First-principles data

gaseous AsH2(NEtMe), name: (ethylmethylamino)arsine by ωB97X-D3(BJ) → distance from the As centre to the nearest ligand H atom 1.522 Å, longest center-to-ligand As–H distance 1.537 Å, As–N separation 1.840 Å, H–As–H valence angle 92 °, smallest angle subtended at arsenic by its hydrogen and nitrogen neighbours 96 °, largest H–As–N bond angle 100 °
gaseous AsH(tBu)⁺, singlet, rearranged, cation of: (tert-butyl)hydridoarsenic by ωB97X-D3(BJ) → shortest As–H distance 1.521 Å, shortest As–C distance 1.942 Å